AlCuTi<sub>2</sub> (Pmmm, orthorhombic)
functional: WC
density of states within about 0.4 eV of the Fermi energy: 0.911 states/eV per atom

Al<sub>3</sub>TiSc<sub>12</sub> (P4/mmm, tetragonal), lanthanum-for-scandium substitution (site 1 of 5), site fraction 1/24
functional: r2SCAN
unit cell dimension a: 4.430 Å
lattice constant c: 18.10 Å
average distance from the dopant site to its 12 nearest neighbors: 3.203 Å
atomic volume change ΔΩ/Ω<sub>0</sub>: 1.035 %

Ag<sub>4</sub>Y<sub>4</sub>SeS<sub>3</sub>Te<sub>4</sub> (Pm, monoclinic)
functional: r2SCAN
orientationally averaged effective hole mass (harmonic average): 0.574 m_e
energy relative to the composition-weighted average of YAgSeTe and YAgSTe in their R-3m forms: 3.473 meV/atom

2H-tungsten(IV) telluride (P6<sub>3</sub>/mmc, hexagonal), sodium-for-tungsten substitution, site fraction 1/8
functional: vdW-DF
calculated energy of the lowest unoccupied state relative to the highest occupied state: 0.000 eV

BiPtSe (P2<sub>1</sub>3, cubic), antimony-for-bismuth substitution, site fraction 1/8
functional: vdW-DF-cx
remark: doubtful: it includes the strain energy of another functional's geometry
ΔE<sub>sub</sub>: -0.22 eV

VTi<sub>2</sub>WC<sub>4</sub> (R3m, rhombohedral)
functional: SOGGA
remark: doubtful: it includes the strain energy of another functional's geometry
E<sub>form</sub>: -0.58 eV atom⁻¹

Pd14CuBi (Amm2), neutral Cu-on-Pd antisite (site 6 of 7), 32-atom cell, from the pure elements
functional: r²SCAN+SOC
remark: doubtful: it includes the strain energy of another functional's geometry
E<sub>f</sub>: 0.11 eV

GaAl<sub>3</sub>Na<sub>4</sub>P<sub>4</sub>H<sub>4</sub> (Cm, monoclinic)
functional: r2SCAN
average distance between each Al atom and its closest neighbour: 1.662 Å
average distance between each Ga atom and its closest neighbour: 1.638 Å

Zn<sub>3</sub>Cu<sub>4</sub> (R-3, rhombohedral), cadmium-for-zinc substitution, site fraction 1/12
functional: HSE06
density of states within about 0.4 eV of the Fermi energy: 0.227 states/eV per atom

Al<sub>4</sub>Pt<sub>2</sub>RhRu (P4mm, tetragonal), gold-for-ruthenium substitution, site fraction 1/4
functional: HSE06
remark: doubtful: it includes the strain energy of another functional's geometry
ΔE<sub>sub</sub>: 2.03 eV

Hf3Cu4Si2 (P-62m), neutral Si vacancy, 27-atom cell
functional: r²SCAN+SOC
density of states within about 0.4 eV of the Fermi energy: 0.439 states/eV per atom

Sr2Cu6As5 (I4/mmm), neutral Sr interstitial, 26-atom cell, from the pure elements
functional: OFR2
remark: doubtful: it includes the strain energy of another functional's geometry
E<sub>f</sub>: 1.53 eV

Sn<sub>4</sub>Si<sub>4</sub>C<sub>3</sub>Ge<sub>5</sub> (P1, triclinic), antimony-for-silicon substitution (site 1 of 4), site fraction 1/8
functional: r²SCAN+SOC
remark: doubtful: it includes the strain energy of another functional's geometry
ΔE<sub>sub</sub>: 0.27 eV

Ti<sub>6</sub>Zr<sub>2</sub>Si<sub>7</sub>Ge (Cm, monoclinic), neutral titanium vacancy (site 5 of 5), 32-atom supercell
functional: HSE06
density of states within about 0.4 eV of the Fermi energy: 0.345 states/eV per atom

TaBa<sub>3</sub>N<sub>3</sub> (Cmcm, orthorhombic)
functional: PET-MAD-S 1.6+D3(BJ) (machine-learned potential)
highest Γ-point phonon frequency of the simulation cell: 735.0 cm⁻¹

NiPt<sub>2</sub>Fe (P4/mmm, tetragonal), cobalt-for-nickel substitution, site fraction 1/8
functional: PBEsol
unit cell dimension a: 3.807 Å
lattice constant c: 3.642 Å
average distance from the dopant site to its 12 nearest neighbors: 2.649 Å
atomic volume change ΔΩ/Ω<sub>0</sub>: 0.003 %

BiSc<sub>2</sub>S (C2/m, monoclinic)
functional: r2SCAN
unit cell dimension a: 6.765 Å
lattice parameter b: 3.905 Å
lattice constant c: 7.018 Å
ρ<sub>calc</sub>: 6.260 g/cm³
average nearest-neighbour interatomic distance: 2.732 Å
average distance between S and its 6 nearest neighbours: 2.655 Å

Ga<sub>2</sub>CoMg, slab cut parallel to the (010) plane, ~7 Å thick, indexed on the ordered crystal's axes, outermost Ga replaced by In
functional: HSE12s
calculated electronic band gap: 0.00 eV

SnHfS<sub>4</sub> (C2/m, monoclinic), titanium-for-tin substitution, site fraction 1/6
functional: r²SCAN+D3(BJ)
unit cell dimension a: 12.11 Å
lattice parameter b: 3.627 Å
lattice constant c: 6.320 Å
average distance from the dopant site to its 6 nearest neighbors: 2.460 Å
atomic volume change ΔΩ/Ω<sub>0</sub>: -1.190 %

Gd2O3, (11-20) film, about 7 Å thick
functional: HISS
valence band maximum below the vacuum level: 5.46 eV

Zn<sub>5</sub>MgS<sub>5</sub>Se (P3m1, trigonal), neutral selenium-on-sulfur antisite (site 5 of 5), vs. pure elements, 48 atoms/cell
functional: r2SCAN
E<sub>f</sub>: 0.32 eV

C11b PdTi<sub>2</sub>, tungsten-for-palladium substitution, site fraction 1/9
functional: r²SCAN+D3(BJ)-ATM
remark: doubtful
ΔE<sub>sub</sub>: 1.50 eV

BaAl<sub>2</sub>S<sub>4</sub> (barium aluminum sulfide) (P4/nbm, tetragonal), (100)-oriented surface, 15.3 Å thick layer
functional: LDA
calculated electronic band gap: 3.26 eV
expt.: bulk BaAl2S4 (cubic, Pa-3): band gap 4.1 eV

Ga<sub>2</sub>MgSr<sub>2</sub>As<sub>4</sub> (C2/m, monoclinic)
functional: r2SCAN
volume: 24.1 Å3/atom

Pb2Sn3HgS6 (P1), neutral Hg-on-Pb antisite (site 2 of 2), 36-atom cell, from the pure elements
functional: PBEsol
E<sub>f</sub>: 0.82 eV

rock-salt ScSe (Fm-3m), Pt substituting for Sc, 1 in 16
functional: PBEsol
density of states within about 0.4 eV of the Fermi energy: 0.562 states/eV per atom

Sr<sub>8</sub>Sb<sub>5</sub>S (I-4, tetragonal), neutral antimony vacancy (site 1 of 2), vs. pure elements, 28 atoms/cell
functional: BLYP
remark: doubtful: it includes the strain energy of another functional's geometry
E<sub>f</sub>: 1.84 eV

W<sub>3</sub>Si<sub>4</sub> (I4/mmm, tetragonal), (100)-oriented surface, 6.3 Å thick layer
functional: HSE06
work function: 4.51 eV

Pd<sub>2</sub>YSi (Pnma, orthorhombic), (100)-oriented surface, 3.6 Å thick layer
functional: HSE06
density of states within about 0.2 eV of the Fermi energy: 0.537 states/eV per atom

CuPtSrAs<sub>2</sub> (P4/nmm, tetragonal), (100)-oriented surface, 4.3 Å thick layer
functional: N12
work function: 3.28 eV

wurtzite-derived Mg2SbN3 (Cmc21), (100) surface, 5.1 Å film
functional: vdW-DF3-opt2
valence band maximum below the vacuum level: 4.88 eV

Zn<sub>4</sub>Zr<sub>3</sub>Se (I4/mcm, tetragonal), sulfur-for-selenium substitution, site fraction 1/4
functional: r²SCAN+SOC
density of states within about 0.4 eV of the Fermi energy: 0.471 states/eV per atom